bare Ir(111), recoil ejection of Ir from the surface, kick along the outward normal to the Ir atom, which has 9 Ir-Ir bonds to the surface and is outermost, 0.76 nm² cell at 0 K, one trajectory after a recoil of 9.783 eV
functional: r2SCAN molecular dynamics
vertical rise Δz of Ir at 190.19 fs: 3.53 Å
vertical rise Δz of Ir at 250.19 fs: 4.01 Å